Simulation summary

the gas-phase dissociative electron attachment e⁻ + PtBr(CO) → Pt(CO) + Br⁻ was studied in r2SCAN-D4//ωB97X-D3(BJ) (remark: not checked against measurements; includes a large, rough spin-orbit shift), where its thermodynamic threshold (T = 0 K) equals -0.64 eV.
diamond-structure Si (Fd-3m) in which Sn replaces 0.781% of the atoms (N_Sn = 3.9×10²⁰ cm⁻³) (neutral dopants in a periodic supercell, undoped r2SCAN lattice parameters, without SOC) was studied in r2SCAN (remark: not checked against measurements), where its root-mean-square matrix element for electron scattering by dopants, multiplied by the cell volume, at wavevector transfer 0.58 Å⁻¹ and 0.04 eV from the band edge equals 10 eV Å³.
The reaction O-[C3H9Si]* + MoOF4 → O-MoOF3* + [C3H9Si]F at a full inhibitor layer of (dimethylamino)trimethylsilane (bound by SiMe3(NMe2) + H* → SiC3H9* + C2H7N; 2.8 per nm²), less one molecule per cell, on amorphous SiO2 with 4.1 OH per nm² (1.45 nm² cell) was studied in r2SCAN+rVV10 (remark: one patch of a glass that a learned potential made; the slab has a lower form), where its Bader partial charge on the reacting O atom in the transition-state structure equals -1.50 e, its Bader partial charge on the reacting Si atom in the transition-state structure equals 2.99 e, its Bader partial charge on the reacting Mo atom in the transition-state structure equals 2.98 e and its Bader partial charge on the reacting F atom in the transition-state structure equals -0.74 e.
Within G0W0@r2SCAN + r2SCAN relaxation energies, interstitial Ru in Si2ON2 (Cmc21) (remark: a lower state may be missing; less sure for a partly filled d or f shell; a charge may not be stable; an unsure finite-size correction; the carriers may be the host's own; the host's gap may be too narrow; not converged with the cell's size; not checked against measurements) is found to have a (2−/3−) defect level above the top of the valence band of 7.21 eV.